First-principles data

According to HSE06, Ta₂GaC (tantalum gallium carbide) (R-3m) has a DOS within ~0.2 eV of E_F of 0.381 states/eV per atom and an average Fermi velocity of 6.007 10⁵ m/s.
At the r2SCAN+SOC level, Zr₄PdAg intermetallic (Cmmm) shows a DOS within ~0.2 eV of E_F of 0.497 states/eV per atom.